Simulation summary

Task: estimate the PET-OMAD-S (machine-learned potential) result for tetragonal CaHfSb in P4/nmm, no. 129.
Answer: Hill shear modulus 31.52 GPa, isotropic Young's modulus in the Voigt–Reuss–Hill (VRH) scheme 80.63 GPa, C<sub>11</sub> 94.71 GPa, C<sub>12</sub> 62.59 GPa, C<sub>13</sub> 31.84 GPa and C<sub>33</sub> 107.0 GPa